DFT results

## Ni2SbTe3 [No. 164]
DFT (PBEsol) results
density of states within about 0.4 eV of the Fermi level: 0.502 states/eV per atom

## SrHOI [No. 186], substitutional S impurity at the I site, substituted fraction x = 1/8
r2SCAN meta-GGA results
lattice constant a: 4.249 Å
lattice constant c: 11.43 Å
mean distance from the doped site to its 13 nearest neighbours: 3.461 Å
change in volume per atom: -2.059 %